DFT results

ωB97X-D3(BJ) run on gaseous TaClBr⁺, triplet, cation of: bromochlorotantalum finished: Ta Hirshfeld charge = 0.86 e, Cl Hirshfeld charge = 0.04 e, Br Hirshfeld charge = 0.10 e, Hirshfeld atomic spin population of tantalum = 1.93, Hirshfeld atomic spin population of chlorine = 0.04, Hirshfeld atomic spin population of bromine = 0.03
r2SCAN meta-GGA run on phosphorus at the Σ7 (21-30)[0001] symmetric tilt grain boundary in hcp ruthenium, solute concentration at the boundary of 1 atom/0.61 nm² (remark: this method missed its lab check) finished: energy change on moving the solute from a substitutional site in bulk Ru to the most stable segregation site = -2.17 eV
RPBE run on single C atom adsorbed on Ta(110) (remark: the same calculation in r2SCAN+rVV10 missed its lab check on barriers; the saddle lies beneath the surface) finished: hopping barrier along the easiest diffusion direction = 1.718 eV
RPBE//r2SCAN+rVV10 run on α-cristobalite SiO2(101) with 4.9 single silanols per nm², reaction O-H* + BBr3 → O-BBr2* + HBr (first ligand exchange), 1.63 nm² cell (remark: r2SCAN+rVV10 missed its lab check on barriers) finished: ΔE‡ (from the adsorbed state) = 0.52 eV, ΔETS with reactants at infinite separation as reference = 0.67 eV, reverse activation energy from the adsorbed products = 0.94 eV, overall reaction barrier, maximum energy rise from any state to a subsequent state, including product desorption = 0.67 eV
ωB97X-D3(BJ) run on initial complex formed between W(CO)5 and Si2H6 in the gas phase before the oxidative-addition step that yields W(SiH3)2(CO)5, calculated as a singlet finished: S − S(separated reactants) at 298 K and 1 bar = -152.1 J/(mol K), W–H distance for the extra bond between the two reactants = 1.84 Å, Mayer bond order for the additional inter-reactant W-H bond = 0.37, Σq_Hirshfeld (atoms of reactant 1) = 0.00 e
r2SCAN ΔSCF on r2SCAN+rVV10 geometries run on clean Rh(111) surface, N atom (bonded to H, C and N, and to Rh of the surface) of intact adsorbed benzotriazole, surface concentration Γ = 1.01 nm⁻² (remark: its lab check passed, but had no case like this) finished: binding energy Eb of the nitrogen 1s level with respect to the Fermi energy after calibration to one experimental line = 400.25 eV
r2SCAN+rVV10 run on 2×1-reconstructed Si(001) with rebonded SB steps, otherwise H-terminated, reaction Ge2H6(g) → GeH3* + GeH3* (dissociative adsorption) at two neighbouring rebonded atoms at a step's foot (bare Ge and bare Ge), 4.73 nm² slab cell finished: ΔE_ZPE of the intrinsic activation barrier (adsorbed state → TS) = 0.00 eV, zero-point energy correction to the transition-state energy relative to the separated reactants = -0.01 eV, ZPE correction to the adsorption energy of the unreacted adsorbed state = 0.00 eV, ZPE contribution to the overall reaction energy, from the separated reactants to the product = 0.03 eV
CCSD(T)//ωB97X-D3(BJ) run on the gas-phase dissociative ionization e⁻ + AsOF3 → AsF3 + O⁺ + 2 e⁻ (remark: not checked against measurements) finished: thermochemical threshold at 0 K = 16.47 eV
r2SCAN on r2SCAN+rVV10 geometries run on V-doped 2H-WS2 (P63/mmc, 12.5% of W sites substituted, 2.3×10²¹ cm⁻³), bulk layered material, ordered neutral dopants, lattice constants fixed at pristine r2SCAN+rVV10 values, SOC neglected (remark: not checked against measurements) finished: mean energy of the lowest majority-spin V d level in the valence band (above the valence band edge) = -1.18 eV, bottom of the lowest majority-spin V d level in the valence band (above the valence band edge) = -1.36 eV, top of the lowest majority-spin V d level in the valence band (above the valence band edge) = -1.01 eV, filling of the lowest majority-spin V d level in the valence band = 100 %, share on V of the lowest majority-spin V d level in the valence band = 32 %
r2SCAN with a full core hole run on amorphous In-Ga-Zn oxide (In:Ga:Zn = 2:1:2), O atom (neighbours Ga at 1.90 Å (which has 4 O), Zn at 1.97 Å (4 O), Zn at 2.00 Å (4 O), Zn at 2.13 Å (5 O)), defect-free, quenched sample 3, 1 eV broadening, energy scale calibrated to ZnO's measured peak (remark: not checked against measurements; a learned potential made the glass) finished: O K-edge σ_abs at peak 1 of 2 = 1.32 Mb, O K-edge absorption cross section at the 2nd of 2 peaks = 0.92 Mb
r2SCAN+rVV10 with HSE06 band edges run on 1T-hafnium disulphide, La_Hf (remark: a charge may not be stable; a further charge may be stable; this method missed its lab check) finished: most positive thermodynamically stable charge state = 3 e, lowest stable charge state = -1 e
r2SCAN + T-matrix and Boltzmann transport run on 3C-SiC in F-43m, Cu on Si's site, neutral, 3 unpaired electrons, 1e20 defects/cm³ (remark: this method missed its lab check; leaves out scattering by the defect's spin or reorientation) finished: mode-averaged phonon-defect scattering rate at ν = 2 THz = 0.24 ns⁻¹, mode-averaged phonon-defect scattering rate at ν = 3 THz = 1.9 ns⁻¹, mode-averaged phonon-defect scattering rate at ν = 4 THz = 17 ns⁻¹, mode-averaged phonon-defect scattering rate at ν = 6 THz = 180 ns⁻¹, mode-averaged phonon-defect scattering rate at ν = 8 THz = 70 ns⁻¹, mode-averaged phonon-defect scattering rate at ν = 12 THz = 98 ns⁻¹
HSE06 ΔSCF on r2SCAN+rVV10 geometries run on InGaZnO4 (amorphous, bare surface), N atom (bonded to 2 C and Zr) of intact adsorbed ZrCp(NMe2)3, surface concentration Γ = 0.86 nm⁻² (remark: its lab check passed, but had no case like this; one small patch, and a learned potential made the glass; at best metastable, as a reacted form is lower) finished: N 1s core ionization energy (relative to the vacuum level of the surface with no adsorbate, calibrated using one experimental peak) = 403.35 eV
RPBE//r2SCAN+rVV10 run on clean Cu(111) surface, inhibitor layer of chlorotrimethylsilane (bound by SiMe3Cl → SiC3H9* + Cl*), lateral cell area: 1.48 nm² (remark: r2SCAN+rVV10 missed its lab check on layers' densities and losses; this layer may not form) finished: ΔE_rxn per added molecule, 0 → 0.7 nm⁻² = 0.78 eV, ΔE_rxn per added molecule, 0.7 → 1.3 nm⁻² = 0.89 eV, ΔE_rxn per added molecule, 1.3 → 2 nm⁻² = 0.95 eV, ΔE_rxn per added molecule, 2 → 2.7 nm⁻² = 3.82 eV
r2SCAN+rVV10 run on SiH2I2 adsorbate on the (010) face of fluorinated β-Ga2O3, 2.9 terminal F/nm² and 8.7 bridging F/nm², intact molecule, surface coverage 0.73 nm^-2 (remark: the surface is metastable, as it has a lower form; at best metastable, as a reacted form is lower in r2SCAN+rVV10) finished: minimum I-Ga distance between adsorbate I and surface Ga = 2.87 Å, maximum change in I–Si bond length upon adsorption = 0.063 Å, maximum change in Si–H bond length upon adsorption = -0.008 Å
r2SCAN with HSE06 band edges run on zinc-blende GaAs in F-43m, interstitial Ni (remark: a lower state may be missing) finished: 0–0 transition energy for electron capture starting from charge state +1 = 1.04 eV, relaxation energy for electron capture in charge state +1 = 0.13 eV, average phonon energy ⟨ħω⟩ for electron trapping at a defect of charge +1 = 24 meV, Huang–Rhys factor (lower bound) for electron capture in the +1 charge state = 5.4, classical barrier for electron capture by multiphonon emission at a center of charge +1 = 1.62 eV, emission linewidth at 300 K for electron capture by the +1 charge state = 0.20 eV
r2SCAN-D4//ωB97X-D3(BJ) run on reactant complex of the gas-phase reaction HfCp2Cl2 + SiF(OH)(OSiH3)2 → Hf(OSiF(OSiH3)2)CpCl2 + CpH, singlet; second reactant: a molecular model of a silanol beside a fluoride; surface modeled: silica (remark: not checked against measurements) finished: H(298 K) − ΣH(free reactants, 298 K) = -40.6 kJ/mol
rev-vdW-DF2 run on solid Ti(C5H5)2(CH3Se)2 (CH3Se has SMILES C[Se-]), crystal type: molecular, space group: P41212, formula units per primitive cell: 4 (remark: this method missed its lab check on differences between like compounds) finished: zero-point energy change on sublimation = -2.0 kJ/mol
scalar-relativistic PBE0 run on isolated neutral Mo–Pb atom pair, lowest-energy state found, with respect to the isolated atoms (remark: not checked against measurements) finished: interatomic potential energy U(r) at r = 0.4 Å = 7846.0 eV, interatomic potential energy U(r) at r = 0.45 Å = 5482.0 eV, interatomic potential energy U(r) at r = 0.5 Å = 3932.5 eV, interatomic potential energy U(r) at r = 0.6 Å = 2175.0 eV, interatomic potential energy U(r) at r = 0.7 Å = 1270.0 eV, interatomic potential energy U(r) at r = 0.8 Å = 755.4 eV
r2SCAN-D4//ωB97X-D3(BJ) run on the gas-phase dissociative electron attachment e⁻ + Ir(acac)3 → Ir(acac)2⁻ + acac, acac: acetylacetonato (remark: not checked against measurements) finished: thermochemical threshold at 0 K = 2.26 eV
DFT-LDA run on Sr4Ti3O10 member of the Ruddlesden-Popper homologous series, (001) film at +2% biaxial strain, space group Aea2, the ideal Ruddlesden-Popper cell's axes a ≤ b (remark: not checked against measurements) finished: mean Ti polar displacement ⟨ua⟩ = 0.074 Å, average polar displacement of Ti along b = 0.074 Å, mean polar displacement Δ_Ti along c = 0.000 Å
vdW-DF2 run on EtSH adsorbed on bare TiN(100), coverage 0.86 per nm², intact (remark: the same calculation in r2SCAN+rVV10 missed its lab check) finished: binding energy to the surface (negative if bound) = -0.64 eV
B2GP-PLYP-D3(BJ)//ωB97X-D3(BJ) run on HONO → N(OH) + O (gas phase), parent molecule: nitrous acid (remark: not checked against measurements) finished: bond cleavage energy at 0 K = 5.30 eV
r2SCAN+rVV10 run on a-HfO2 (6.7 OH/nm²), reaction O-[C6H11]* + MoCl5 → O-MoCl4* + [C6H11]Cl at a full inhibitor layer of 3-hexyne (bound by hexyne + H* → C6H11*; 2.5 per nm²), lateral cell area: 1.19 nm² (remark: not checked against measurements; an unconfirmed saddle; one patch of a glass that a learned potential made; the adsorbed precursor is ionized, so this holds only at about one per cell) finished: barrier height measured from the adsorbed state = 1.71 eV
RPA+rSE@PBEsol//r2SCAN+rVV10 run on SiCl4 adsorbed on the hydroxylated bixbyite Y2O3 (111) surface (3.1 bridging OH nm⁻²), intact molecule, surface coverage 0.52 nm^-2 (remark: not checked against measurements; at best metastable, as a reacted form is lower in r2SCAN+rVV10) finished: binding energy to the surface (negative if bound) = -1.94 eV
RPBE//rev-vdW-DF2 run on the reaction SiI4* → SiI3* + I* on Co/Si-terminated CoSi(100) (remark: further bonds break past the saddle) finished: transition-state level on the energy profile, with the gas-phase reactant as zero = -1.43 eV
HSE06 hybrid DFT run on B3 aluminum arsenide, P_Al, charge state q = 0 (remark: from a small supercell, whose images affect the defect strongly; the force constants are rough) finished: on-site IFC of P (isotropic) = 7.9 eV/Å²
HSE06 on r2SCAN+rVV10 geometries run on Al- and Ta-codoped o-Hf0.5Zr0.5O2 (Pca2₁), Al at 12.5% and Ta at 12.5% of the cation sublattice, zero pressure, single Hf12Zr12Al4Ta4O64 SQS realization, uniform (no nucleation or domain walls) switching via Pbcm with through-plane O displacement past the cations (remark: not checked against measurements) finished: polarisation switching barrier = 188.5 meV per formula unit
ωB97M-V//ωB97X-D3(BJ) run on gaseous RuF2, name: ruthenium difluoride finished: 2S+1 (ground state) = 5
RPBE on rescaled rev-vdW-DF2 geometries run on interstitial H impurity in the subsurface of Mo(321) (stepped), most stable subsurface site at depths of 2.15 to 4.3 Å, 1.8 H per nm² (remark: the same calculation in rev-vdW-DF2 missed its lab check on pure metals) finished: absorption energy of H relative to ½ H2(g) (negative = exothermic) = 0.66 eV, energy relative to the adsorbed state H* = 1.32 eV
HISS run on diamond cubic silicon, S_Si, net magnetization 1 μB (q = +1), 0 μB (q = 0) (remark: this method missed its lab check) finished: transition level ε(0/+1) measured from the VBM = 1.19 eV, transition level ε(0/+1) measured down from the CBM = 0.22 eV; vs experiment: Si (Fd-3m): defect level below the conduction band = 0.37 eV (for S, 300 K, donor), defect level below the conduction band = 0.6 eV (for S, donor, substitutional, ionisation of S+)
r2SCAN on PBEsol geometries run on Al3Sc in Pm-3m, randomly placed interstitial N atoms, 12.0 per 100 lattice sites finished: estimated relative weight of Sc states in the Fermi-level PDOS = 60 %, estimated relative weight of Al states in the Fermi-level PDOS = 33 %, estimated relative weight of N states in the Fermi-level PDOS = 8 %